DFT results

RhPtCo$_3$Al$_{10}$ (Pm, no. 6), +1.5% biaxial strain parallel to (001) | GGA-PBEsol | cell length a: 5.056 Å | b-axis length: 4.217 Å | cell length c: 11.42 Å | crystal density: 5.195 g/cm³ | mean nearest-neighbour distance: 2.445 Å | minimum first-shell coordination distance d$_{min}$ of Co: 2.368 Å
Li$_2$Co$_3$NbO$_8$ (P6$_3$mc, no. 186), +1.2% [11$\bar{2}$0] uniaxial strain | GGA-PBE | cell length a: 5.763 Å | cell length c: 9.311 Å | crystal density: 5.063 g/cm³ | mean nearest-neighbour distance: 1.891 Å | minimum first-shell coordination distance d$_{min}$ of Li: 1.769 Å | maximum first-shell Li–neighbour separation r$_{max}$: 2.026 Å
Ge$_2$Bi$_2$Te$_5$ (R3m, no. 160), +1% biaxial strain parallel to (0001) | rev-vdW-DF2 | cell length a: 4.330 Å | cell length c: 53.49 Å | crystal density: 6.888 g/cm³ | mean nearest-neighbour distance: 2.999 Å | minimum first-shell coordination distance d$_{min}$ of Te: 2.861 Å | maximum first-shell Te–neighbour separation r$_{max}$: 3.295 Å [experiment: unstrained Ge2Bi2Te5 (trigonal, P-3m1): density 7.17 g/cm³ (293 K, from X-ray cell)]
LaLuO$_3$ (P3m1, no. 156), -0.75% biaxial strain parallel to (0001) | GGA-PBEsol | cell length a: 3.701 Å | cell length c: 5.905 Å | crystal density: 8.578 g/cm³ | mean nearest-neighbour distance: 2.253 Å | minimum first-shell coordination distance d$_{min}$ of Lu: 2.127 Å | maximum first-shell Lu–neighbour separation r$_{max}$: 2.169 Å
Mg$_2$Cd$_6$S$_3$Se$_5$ (Cm, no. 8), +1% biaxial strain parallel to (001) | r2SCAN meta-GGA | cell length a: 28.80 Å | b-axis length: 4.288 Å | cell length c: 7.285 Å | crystal density: 4.649 g/cm³ | mean nearest-neighbour distance: 2.562 Å | minimum first-shell coordination distance d$_{min}$ of S: 2.449 Å
Co$_2$NiSi$_6$ (I4/mmm, no. 139), +2.4% biaxial strain parallel to (001) | GGA-PBE | cell length a: 3.890 Å | cell length c: 15.70 Å | crystal density: 4.824 g/cm³ | mean nearest-neighbour distance: 2.332 Å | minimum first-shell coordination distance d$_{min}$ of Ni: 2.359 Å | maximum first-shell Ni–neighbour separation r$_{max}$: 2.359 Å
FeSn$_2$ (Fmmm, no. 69), +2% [001] uniaxial strain | GGA-PBE | cell length a: 5.437 Å | b-axis length: 9.234 Å | cell length c: 9.256 Å | crystal density: 8.383 g/cm³ | mean nearest-neighbour distance: 2.773 Å | minimum first-shell coordination distance d$_{min}$ of Sn: 2.799 Å
Er$_2$Co$_{17}$B$_3$ (R$\bar{3}$m, no. 166) | GGA-PBE | cell length a: 8.563 Å | cell length c: 12.25 Å